{"formula": "TlCa2PuCl8", "sg": "P2/m", "xc": "r2SCAN+U", "formation energy per atom [eV atom⁻¹]": -2.34}
{"formula": "VAcAsO6", "sg": "P312, no. 149", "xc": "r2SCAN+U", "formation energy per atom [eV atom⁻¹]": -2.59}
{"formula": "Sr2PdGa2", "sg": "C2/m", "xc": "DFT-r2SCAN", "formation energy per atom [eV atom⁻¹]": -0.59}
{"formula": "C20H10F8N2", "sg": "P21, no. 4", "xc": "r2SCAN+rVV10", "formation energy per atom [eV atom⁻¹]": -0.40}
{"formula": "SnLaBa2Se5", "sg": "Cmc21, no. 36", "xc": "r2SCAN+rVV10", "formation energy per atom [eV atom⁻¹]": -1.84}
{"formula": "RuI2Br", "sg": "Ama2, no. 40", "xc": "r2SCAN+rVV10", "formation energy per atom [eV atom⁻¹]": -0.22}
{"formula": "RhNiMg2", "sg": "P4/mmm, no. 123", "xc": "DFT-r2SCAN", "formation energy per atom [eV atom⁻¹]": -0.32}
{"formula": "LaIr2SnP", "sg": "P4/nmm", "xc": "DFT-r2SCAN", "formation energy per atom [eV atom⁻¹]": -0.91}
{"formula": "Y3SbP2", "sg": "P-3m1", "xc": "DFT-r2SCAN", "formation energy per atom [eV atom⁻¹]": -1.68}
{"formula": "Li2VAsO7C", "sg": "P21/m, no. 11", "xc": "DFT-r2SCAN", "formation energy per atom [eV atom⁻¹]": -1.93}
{"formula": "K2BePo2", "sg": "Ibam", "xc": "r2SCAN+rVV10", "formation energy per atom [eV atom⁻¹]": -0.75}
{"formula": "RhNiCo2", "sg": "Pmma, no. 51", "xc": "DFT-r2SCAN", "formation energy per atom [eV atom⁻¹]": 0.01}
{"formula": "WRb2Br6", "sg": "C2/m, no. 12", "expt.": "WRb2Br6 (Fm-3m): formation enthalpy = -1106 kJ/mol (single crystal, 298 K)", "xc": "r2SCAN+U+rVV10", "formation energy per atom [eV atom⁻¹]": -1.29}
{"formula": "Zn2AuSr6", "sg": "C2/m, no. 12", "xc": "DFT-r2SCAN", "formation energy per atom [eV atom⁻¹]": -0.23}
{"formula": "IrTl2LiCl6", "sg": "P-3m1, no. 164", "xc": "r2SCAN+rVV10", "formation energy per atom [eV atom⁻¹]": -1.25}
{"formula": "Ba6N3H2I", "sg": "P-3m1, no. 164", "xc": "r2SCAN+rVV10", "formation energy per atom [eV atom⁻¹]": -0.91}